Calculations on a Mg₂ZnO₃(001) slab (P4/nmm) (12.7-Å-thick slab) with PBEsol yield an ionization potential of 5.07 eV.
With N12, we obtain for the (010) surface of PbCd2ZnSe4 (Cm) (8.5 Å film) an ionization potential of 4.98 eV.
With SCAN+rVV10, we obtain for the (100) surface of In2AlPAs2 (I-4m2) (6.2 Å film) an ionization potential of 5.31 eV.
Calculations on the (11-20) surface of KYO2 (P63/mmc) (3.4 Å film) with r2SCAN+D3(BJ) yield an ionization potential of 3.98 eV.
Calculations on the (101) surface of Ra2TeH2 (I4/mmm) (12.7 Å film) with HSE06 yield an ionization potential of 2.94 eV.
With HSE06, we obtain for the (100) surface of GaMoO4F (P4/nmm) (16.9 Å film) an ionization potential of 9.16 eV.
Calculations on an isolated sheet of cadmium bromide (P6₃mc) (1L nanosheet) with mTASK yield an ionization potential of 7.86 eV.
With vdW-DF2, we obtain for the (110) surface of CsClF (I4/mmm) (6.0 Å film) an ionization potential of 6.03 eV.
With PBEsol, we obtain for a Cs₂PbSn₂Te₄(010) slab (C2/m) (4.4-Å-thick slab) an ionization potential of 4.52 eV.
Calculations on a CdZn₂S₂Se(112̄0) slab (R3m) (3.9-Å-thick slab) with PBEsol yield an ionization potential of 6.09 eV.
Calculations on a (100) film of GdVO4 (about 7 Å thick) with r2SCAN yield an ionization potential of 7.58 eV.
With MS1, we obtain for a KAuCl₂(112̄0) slab (P6₃/mmc) (12.4-Å-thick slab) an ionization potential of 5.95 eV.
Calculations on a BaCuBSe₃(001) slab (C2/m) (21.2-Å-thick slab) with HSE06 yield an ionization potential of 4.88 eV.
With r2SCAN, we obtain for an AuGaSe₂(101) slab (I4̄2m) (5.1-Å-thick slab) an ionization potential of 6.00 eV.
With r2SCAN, we obtain for an InSbTe₄(010) slab (C2/m) (6.5-Å-thick slab) an ionization potential of 5.00 eV.
Calculations on a sheet of HfZrS3Te (Pm) (2 layers) with HSE06+D3 yield an ionization potential of 5.41 eV.